Calculated properties

[PET-OMAD-S (machine-learned potential)] Ta4VC5 (R-3m, #166): elastic constant C44 = 215.0 GPa